Calculations on tetragonal Hf₂FeIr₂NiAl₂ [P4̄m2, tetragonal] with DFT-PBEsol (remark: without LO-TO splitting) yield a maximum zone-center phonon frequency (no LO-TO splitting) of 306 1/cm.
With DFT-PBEsol, we obtain for NaIBr2 [R-3m] (remark: without LO-TO splitting) a maximum zone-center phonon frequency (no LO-TO splitting) of 169 1/cm.
Calculations on Ag3CuF8 [R-3m] with PET-MAD-S 1.6 (machine-learned potential) (remark: without LO-TO splitting) yield a maximum zone-center phonon frequency (no LO-TO splitting) of 494 1/cm.
Calculations on rhombohedral V₃Mo₂ [R3̄m, rhombohedral] with DFT-PBEsol (remark: without LO-TO splitting) yield a maximum zone-center phonon frequency (no LO-TO splitting) of 278 1/cm.
With PET-OMAD-S (machine-learned potential), we obtain for tetragonal MgNa₂SnS₄ [P4̄2m, tetragonal] (remark: without LO-TO splitting) a maximum zone-center phonon frequency (no LO-TO splitting) of 353 1/cm.
With PET-OMat-S (machine-learned potential), we obtain for hexagonal PtCu₆Pb [P6̄m2, hexagonal] (remark: without LO-TO splitting) a maximum zone-center phonon frequency (no LO-TO splitting) of 209 1/cm.
With PET-MAD-S 1.6 (machine-learned potential), we obtain for rhombohedral Al₅CuSe₆S₂ [R3m, rhombohedral] (remark: without LO-TO splitting) a maximum zone-center phonon frequency (no LO-TO splitting) of 424 1/cm.
With DFT-PBEsol, we obtain for LaAuPb [P63mc] (remark: without LO-TO splitting) a maximum zone-center phonon frequency (no LO-TO splitting) of 136 1/cm.
Calculations on trigonal Li₃AcSb₂ [P3̄m1, trigonal] with DFT-PBEsol (remark: without LO-TO splitting) yield a maximum zone-center phonon frequency (no LO-TO splitting) of 362 1/cm.
With DFT (LDA), we obtain for L21 VFe₂Al (+1% biaxial strain in the (001) plane, other dimensions held) (remark: without LO-TO splitting) a maximum zone-center phonon frequency (no LO-TO splitting) of 387 1/cm.
With DFT-PBEsol, we obtain for monoclinic Ga₂SSe₂ [Cc, monoclinic] (remark: without LO-TO splitting) a maximum zone-center phonon frequency (no LO-TO splitting) of 378 1/cm.
Calculations on In2BiTe [R-3m] with DFT-PBEsol (remark: without LO-TO splitting) yield a maximum zone-center phonon frequency (no LO-TO splitting) of 112 1/cm.
Calculations on InAl3SbAs3 [P3m1] with DFT-PBEsol (remark: without LO-TO splitting) yield a maximum zone-center phonon frequency (no LO-TO splitting) of 365 1/cm.
Calculations on hexagonal Ag₂PbHfO₄ [P6̄m2, hexagonal] with PET-OMat-S (machine-learned potential) (remark: without LO-TO splitting) yield a maximum zone-center phonon frequency (no LO-TO splitting) of 640 1/cm.
Calculations on trigonal ordered Ge₁.₇₅Si₀.₂₅C [P3m1, trigonal] with DFT-PBEsol (remark: without LO-TO splitting) yield a maximum zone-center phonon frequency (no LO-TO splitting) of 828 1/cm.
With PET-OMAD-S (machine-learned potential), we obtain for In3SiSn4 [Cmmm] (remark: doubtful; without LO-TO splitting) a maximum zone-center phonon frequency (no LO-TO splitting) of 180 1/cm.
With PET-OMat-S (machine-learned potential), we obtain for Zr4Fe2IrRh [P4/mmm] (remark: without LO-TO splitting) a maximum zone-center phonon frequency (no LO-TO splitting) of 243 1/cm.
Calculations on Pu2O2S [P-3m1] (+2.4% uniaxial strain along [0001]) with MACE-MPA-0 (machine-learned potential) (remark: without LO-TO splitting) yield a maximum zone-center phonon frequency (no LO-TO splitting) of 344 1/cm.
With PET-OMat-S (machine-learned potential), we obtain for tetragonal Nb₄Ga₄BiSb₃ [I4mm, tetragonal] (remark: without LO-TO splitting) a maximum zone-center phonon frequency (no LO-TO splitting) of 219 1/cm.
With SevenNet-l3i5 (machine-learned potential), we obtain for orthorhombic Mo₂Co₅Ir [Amm2, orthorhombic] (remark: without LO-TO splitting) a maximum zone-center phonon frequency (no LO-TO splitting) of 285 1/cm.
Calculations on tetragonal RhPtAl₂ [P4/mmm, tetragonal] with DFT (LDA) (remark: without LO-TO splitting) yield a maximum zone-center phonon frequency (no LO-TO splitting) of 330 1/cm.
Calculations on trigonal ZnBi₂S₄ [P3̄m1, trigonal] with PET-OMat-S+D3(BJ) (machine-learned potential) (remark: without LO-TO splitting) yield a maximum zone-center phonon frequency (no LO-TO splitting) of 300 1/cm.
Calculations on a two-dimensional crystal of niobium(IV) sulfide (+2% uniaxial strain in its plane, at right angles to a shortest lattice vector, other dimensions held) with DFT-r2SCAN (remark: without LO-TO splitting) yield a maximum zone-center phonon frequency (no LO-TO splitting) of 396 1/cm.
Calculations on monoclinic Nb₃Cr [C2/m, monoclinic] with DFT-PBEsol (remark: without LO-TO splitting) yield a maximum zone-center phonon frequency (no LO-TO splitting) of 258 1/cm.
With DFT-PBEsol, we obtain for trigonal MgCdZn₄S₆ [P3m1, trigonal] (remark: without LO-TO splitting) a maximum zone-center phonon frequency (no LO-TO splitting) of 394 1/cm.
Calculations on trigonal Tl₂LiCrH₆ [P3̄m1, trigonal] with WC (remark: without LO-TO splitting) yield a maximum zone-center phonon frequency (no LO-TO splitting) of 1505 1/cm.
With DFT-PBEsol, we obtain for rhombohedral Sc₂In₂GaN₅ [R3̄m, rhombohedral] (remark: without LO-TO splitting) a maximum zone-center phonon frequency (no LO-TO splitting) of 621 1/cm.
Calculations on hcp Ni [P63/mmc] (-1% biaxial strain in the (10-10) plane) with DFT-PBEsol (remark: without LO-TO splitting) yield a maximum zone-center phonon frequency (no LO-TO splitting) of 317 1/cm.
Calculations on tetragonal Ca₂Li₅Al₂ [P4/mmm, tetragonal] with DFT (LDA) (remark: without LO-TO splitting) yield a maximum zone-center phonon frequency (no LO-TO splitting) of 440 1/cm.
Calculations on tetragonal LiY₂Cu₂ [P4/mbm, tetragonal] with PET-OMat-S (machine-learned potential) (remark: without LO-TO splitting) yield a maximum zone-center phonon frequency (no LO-TO splitting) of 277 1/cm.
Calculations on tetragonal Au₂CuGa [P4/mmm, tetragonal] with PET-OMat-S (machine-learned potential) (remark: without LO-TO splitting) yield a maximum zone-center phonon frequency (no LO-TO splitting) of 156 1/cm.
With DFT-PBEsol, we obtain for cubic WCo₄Pt [F4̄3m, cubic] (remark: without LO-TO splitting) a maximum zone-center phonon frequency (no LO-TO splitting) of 427 1/cm.